{"compound": "monoclinic gadolinium(III) oxide", "space_group": "C2/m", "method": "HSE06", "magnetic moment per atom [μ_B/atom]": 0.0}
{"compound": "cobalt(II) pyroarsenate", "space_group": "P-31m", "method": "PBE+U", "magnetic moment per atom [μ_B/atom]": 0.0}
{"compound": "KYThTe4", "space_group": "P21/m", "method": "r²SCAN+rVV10", "magnetic moment per atom [μ_B/atom]": 0.0}
{"compound": "K2Co2O5", "space_group": "Fdd2", "method": "r²SCAN+U", "magnetic moment per atom [μ_B/atom]": 0.0}